{"formula": "Nb2Fe3Ni", "sg": "P63/mmc", "xc": "DFT (r2SCAN)", "resistivity–mean free path product along the worst axis [×10⁻¹⁶ Ω m²]": 41.5}
{"formula": "Y3Rh2Ge4", "sg": "No. 12", "xc": "DFT (r2SCAN)", "resistivity–mean free path product along the worst axis [×10⁻¹⁶ Ω m²]": 37.8}
{"formula": "FeRhPt", "sg": "No. 63", "xc": "DFT (r2SCAN)", "resistivity–mean free path product along the worst axis [×10⁻¹⁶ Ω m²]": 18.7, "spin polarization P of the electric current [%]": 29}
{"formula": "Y2Co2Si", "sg": "No. 15", "xc": "DFT (r2SCAN)", "resistivity–mean free path product along the worst axis [×10⁻¹⁶ Ω m²]": 45.1}
{"formula": "1T-cobalt diselenide", "xc": "r2SCAN+rVV10", "resistivity–mean free path product along the worst axis [×10⁻¹⁶ Ω m²]": 25.1}
{"formula": "BaSr2Zn2Ge2", "sg": "No. 166", "xc": "r2SCAN+rVV10", "resistivity–mean free path product along the worst axis [×10⁻¹⁶ Ω m²]": 81.6, "spin polarization P of the electric current [%]": -2}
{"formula": "La2NiRh4Sb3", "sg": "No. 115", "xc": "DFT (r2SCAN)", "resistivity–mean free path product along the worst axis [×10⁻¹⁶ Ω m²]": 46.3, "spin polarization P of the electric current [%]": 26}
{"formula": "Ta2CrAl3", "sg": "R-3m", "xc": "DFT (r2SCAN)", "resistivity–mean free path product along the worst axis [×10⁻¹⁶ Ω m²]": 24.4}
{"formula": "Ni3Zn2B", "sg": "No. 12", "xc": "DFT (r2SCAN)", "resistivity–mean free path product along the worst axis [×10⁻¹⁶ Ω m²]": 15.7}
{"formula": "Mg2Al3Sn", "sg": "No. 166", "xc": "DFT (r2SCAN)", "resistivity–mean free path product along the worst axis [×10⁻¹⁶ Ω m²]": 10.4}
{"formula": "Mg6PdZn", "sg": "No. 139", "xc": "DFT (r2SCAN)", "resistivity–mean free path product along the worst axis [×10⁻¹⁶ Ω m²]": 13.6}
{"formula": "Rb3Ag4Br9", "sg": "No. 166", "xc": "r2SCAN+rVV10", "resistivity–mean free path product along the worst axis [×10⁻¹⁶ Ω m²]": 370}
{"formula": "YTi2Co3", "sg": "No. 123", "xc": "DFT (r2SCAN)", "resistivity–mean free path product along the worst axis [×10⁻¹⁶ Ω m²]": 40.6, "spin polarization P of the electric current [%]": 51}
{"formula": "Mg3Pd2AgIn3", "sg": "P-62m", "xc": "DFT (r2SCAN)", "resistivity–mean free path product along the worst axis [×10⁻¹⁶ Ω m²]": 15.0}
{"formula": "YCo2As2", "sg": "No. 139", "xc": "DFT (r2SCAN)", "resistivity–mean free path product along the worst axis [×10⁻¹⁶ Ω m²]": 20.5, "spin polarization P of the electric current [%]": 37}
{"formula": "SmAgAs2", "sg": "Pnma", "xc": "DFT (r2SCAN)", "resistivity–mean free path product along the worst axis [×10⁻¹⁶ Ω m²]": 553}
{"formula": "Pd4CuBi", "sg": "No. 12", "xc": "DFT (r2SCAN)", "resistivity–mean free path product along the worst axis [×10⁻¹⁶ Ω m²]": 17.3}
{"formula": "BaRhGa4", "sg": "No. 51", "xc": "DFT (r2SCAN)", "resistivity–mean free path product along the worst axis [×10⁻¹⁶ Ω m²]": 25.7}
{"formula": "Mn2AlO6", "sg": "No. 162", "xc": "r2SCAN+U", "resistivity–mean free path product along the worst axis [×10⁻¹⁶ Ω m²]": 37.1, "spin polarization P of the electric current [%]": 100}
{"formula": "BaSr5", "sg": "No. 12", "xc": "DFT (r2SCAN)", "resistivity–mean free path product along the worst axis [×10⁻¹⁶ Ω m²]": 84.2}
{"formula": "CaTiNbIr2", "sg": "No. 119", "xc": "DFT (r2SCAN)", "resistivity–mean free path product along the worst axis [×10⁻¹⁶ Ω m²]": 19.5}
{"formula": "Hf2TiC2", "sg": "Pmmn", "xc": "DFT (r2SCAN)", "resistivity–mean free path product along the worst axis [×10⁻¹⁶ Ω m²]": 145}
{"formula": "Ba2PdBi5", "sg": "No. 107", "xc": "r2SCAN+rVV10", "resistivity–mean free path product along the worst axis [×10⁻¹⁶ Ω m²]": 35.2}
{"formula": "Ba2Ni5Ge3", "sg": "No. 72", "xc": "DFT (r2SCAN)", "resistivity–mean free path product along the worst axis [×10⁻¹⁶ Ω m²]": 165}
{"formula": "Ba2Zn5In", "sg": "Cmcm", "xc": "DFT (r2SCAN)", "resistivity–mean free path product along the worst axis [×10⁻¹⁶ Ω m²]": 30.7}
{"formula": "Sr2CuRhO6", "sg": "No. 87", "xc": "DFT (r2SCAN)", "resistivity–mean free path product along the worst axis [×10⁻¹⁶ Ω m²]": 51.0, "spin polarization P of the electric current [%]": -100}
{"formula": "HfTi4Zn", "sg": "No. 123", "xc": "DFT (r2SCAN)", "resistivity–mean free path product along the worst axis [×10⁻¹⁶ Ω m²]": 15.8}
{"formula": "Ti6CN5", "sg": "No. 12", "xc": "DFT (r2SCAN)", "resistivity–mean free path product along the worst axis [×10⁻¹⁶ Ω m²]": 14.2}
{"formula": "La2ReOs2B5", "sg": "C2", "xc": "DFT (r2SCAN)", "resistivity–mean free path product along the worst axis [×10⁻¹⁶ Ω m²]": 69.6}
{"formula": "La2RhIrB2N2", "sg": "No. 115", "xc": "DFT (r2SCAN)", "resistivity–mean free path product along the worst axis [×10⁻¹⁶ Ω m²]": 27.1}
{"formula": "Co2TiGe", "sg": "No. 194", "xc": "DFT (r2SCAN)", "resistivity–mean free path product along the worst axis [×10⁻¹⁶ Ω m²]": 32.1}
{"formula": "Ta3W2Cr", "sg": "No. 65", "xc": "DFT (r2SCAN)", "resistivity–mean free path product along the worst axis [×10⁻¹⁶ Ω m²]": 15.5}